Computed values

At the r2SCAN+rVV10 level, α-cristobalite SiO$_2$(101) hydroxylated with 4.9 single silanols per nm², with Cl in place of 3.7 OH per nm² (lateral cell area of 1.63 nm²) shows a broken backbonds per supercell of 0.0.

According to r2SCAN+rVV10, initially clean Si(100)-p(2×2) with buckled dimers after adsorption of 6.8 Cl atoms per nm² (lateral cell area of 1.18 nm²) has a broken backbonds per supercell of 0.0.

At the r2SCAN+rVV10 level, a rearranged configuration of a-Si$_3$N$_4$ with surface NH$_2$ and NH after Br-for-NH$_2$ substitution at 0.9 nm⁻² (lateral cell area of 1.16 nm²) (remark: one patch of a glass that a learned potential made) shows a broken backbonds per supercell of 0.0.

At the r2SCAN+rVV10 level, initially bare amorphous HfO2, after replacing 0.8 O per nm² by S (1.20 nm² cell) (remark: one patch of a glass that a learned potential made) shows a broken backbonds per supercell of 0.0.